Computed values

Crystal  Symmetry  System  Functional  Remark  Result
FeCo2B4  Immm, #71  -  HISS  doubtful  V/N 7.7 A^3/atom
YbTl3  Pm-3m, #221  -  MVS  -  mean density of states in a window of roughly ±0.2 eV centred on EF 0.487 states/eV per atom; average Fermi velocity 10.14 10⁵ m/s
HfZr2Zn3  P4/mmm, #123  (110) surface plane, 4.6 Å film  r2SCAN+SOC  doubtful: it includes the strain energy of another functional's geometry  surface energy per unit area 1.91 J/m^2
ordered CdS0.125Se0.125Te0.75  R3m, #160  neutral S-on-Te antisite defect (S_Te) (site 4 of 6), 48-atom cell, from the pure elements  HSE  -  formation energy -0.25 eV
Ni3In4  C2/m, #12  -  vdW-DF3-opt2  -  mean density of states in a window of roughly ±0.2 eV centred on EF 0.533 states/eV per atom
Ti2NbAl5  I4/mmm, #139  Ga atom occupying an Al lattice site (Ga_Al) (next to 8 Al and 4 Nb), 1 in 25  PET-OMat-S (machine-learned potential)  -  substitution energy 0.14 eV
ordered GaTe0.375Se0.5S0.125  P1, #1  P atom occupying a Se lattice site (P_Se) (site 3 of 4), 1 in 8  MACE-MPA-0+D3(BJ) (machine-learned potential)  -  substitution energy 1.20 eV
ordered W0.5Mo0.5S0.5Se1.5  -  2D slab  HISS  -  calculated widest band gap in the vicinity of the Fermi level 2.208 eV; calculated electronic gap between occupied and empty levels 2.208 eV
Cs2NiCl5  I4mm, #107  neutral missing Cs atom (v_Cs), 32-atom cell  r2SCAN+rVV10  -  net magnetic moment of the simulation cell (spin only) 3.004 μB; largest single-site spin moment (m_max) 0.792 μB
ordered ZrSb0.5As0.25P0.25  P-3m1, #164  -  HSEsol  -  mean density of states in a window of roughly ±0.2 eV centred on EF 0.194 states/eV per atom
In3GaN4  P-4m2  neutral N interstitial, 32-atom cell, from the pure elements  r²SCAN  -  formation energy 3.63 eV
ScAg3Zn2  P6_3/mmc, #194  Zr atom occupying a Sc lattice site (Zr_Sc), 1 in 6  r²SCAN  -  unit-cell parameter a 4.503 angstrom; lattice parameter c 11.76 angstrom; average of the 14 shortest interatomic distances from the doping site 3.005 angstrom; change in average atomic volume 0.106 %
Co2PdAl3  P4/mmm, #123  (110) surface plane, 4.0 Å film  HSE  -  mean density of states in a window of roughly ±0.2 eV centred on EF 0.231 states/eV per atom; spin polarisation near the Fermi level 5.57 %; largest single-site spin moment (m_max) 1.787 μB
Ti6TeSe  Pm-3  -  LDA  -  mean density of states in a window of roughly ±0.4 eV centred on EF 1.370 states/eV per atom
CsZnInCl6  P312, #149  -  PET-OMat-S (machine-learned potential)  -  VRH shear modulus G 6.44 GPa; isotropic Young's modulus in the Voigt–Reuss–Hill (VRH) scheme 17.06 GPa; second-order elastic constant C11 32.97 GPa; second-order elastic constant C12 15.71 GPa; second-order elastic constant C13 9.57 GPa; second-order elastic constant C33 18.51 GPa
ZrIrGa2  Cmcm, #63  -  GGA-PBEsol  -  compression modulus 164 GPa